First-principles data

cesium magnesium arsenide (CsMgAs) in #129 | r²SCAN | average electronic dielectric constant 6.30 | mean static relative permittivity ε_s 10.8 | mean energy ⟨ħω⟩ of the polar phonon modes 22 meV | mean phonon energy 18 meV
K₂MoO₃S in #12 | r²SCAN | vibrational free energy F_vib at T = 50 K 51 meV/atom | vibrational free energy F_vib at T = 100 K 46 meV/atom | vibrational free energy F_vib at T = 200 K 28 meV/atom | vibrational free energy F_vib at T = 298 K 1 meV/atom | vibrational free energy F_vib at T = 600 K -122 meV/atom | vibrational free energy F_vib at T = 1000 K -341 meV/atom
Mn2VF6 in P42/mnm | HSE | ion-clamped dielectric constant 2.32 | refr. index 1.52 | birefringence Δn 0.022 | reflectivity below the band gap 0.043 | α_e 8.51 Å³ per formula unit
kyanite-type Al₂GeO₅ in #2 | r²SCAN | distance between the nearest germanium and oxygen atoms 1.74 Å | distance between the nearest aluminum and oxygen atoms 1.83 Å
thallium dysprosium selenide (TlDySe₂) in #166, hole carriers | HSE | S (900 K, doping 1e+18 cm⁻³) 479 uV/K | S (900 K, doping 1e+19 cm⁻³) 285 uV/K | S (900 K, doping 1e+20 cm⁻³) 120 uV/K
CuAlOSe in P4/nmm, electrons | r2SCAN+SOC (remark: The undoped crystal's own electrons and holes change the coefficient by 10 μV/K or more up to 10²¹ per cm³ at 300 K, up to 10²¹ at 600 K and up to 10²¹ at 900 K, and the second set's often at heavier doping and lower temperature too. Those values, of which some even have their sign reversed, hang on the overlap, and on giving electrons and holes the same relaxation time. r2SCAN can close a real gap. HSE06 gives these bands no gap) | S (300 K, doping 1e+18 cm⁻³) 39 uV/K | S (300 K, doping 1e+19 cm⁻³) 39 uV/K | S (300 K, doping 1e+20 cm⁻³) 38 uV/K | S (300 K, doping 1e+21 cm⁻³) 12 uV/K
orthorhombic GeS2 in Fdd2, at 600 K | r2SCAN+rVV10 | lattice thermal conductivity along the a axis within a single 100 nm grain 0.70 W/m·K | lattice thermal conductivity κ_L of an individual 100 nm crystallite along the b axis 0.62 W/m·K | κ_L ∥ c (within one 100 nm grain) 0.33 W/m·K
Mg₂IrAg₂ intermetallic in #139 | r²SCAN | ħω_p,a 6.0 eV | ω_p (E ∥ c) 6.5 eV
Pr₃Si₂S₈Br in #15 | r²SCAN | position of the strongest infrared absorption band 548 cm⁻¹ | intensity of the strongest IR band 776 km/mol | IR intensity summed over all modes 5801 km/mol | highest polar LO phonon frequency 577 cm⁻¹
Hf3ZrS8 in R-3m, electrons | HSE06+SOC | S (300 K, doping 1e+18 cm⁻³) -527 uV/K | S (300 K, doping 1e+19 cm⁻³) -332 uV/K | S (300 K, doping 1e+20 cm⁻³) -158 uV/K | S (300 K, doping 1e+21 cm⁻³) -46 uV/K
Lu6IrO12 in R-3 | r2SCAN and HSE06 | highest polar LO phonon frequency 695 cm⁻¹
barium tin fluoride (BaSnF₆) in #148, hole carriers | r2SCAN+SOC (remark: The holes are so heavy that they may hop rather than move in bands, which the calculation assumes) | S (600 K, doping 1e+18 cm⁻³) 935 uV/K | S (600 K, doping 1e+19 cm⁻³) 737 uV/K | S (600 K, doping 1e+20 cm⁻³) 538 uV/K | S (600 K, doping 1e+21 cm⁻³) 340 uV/K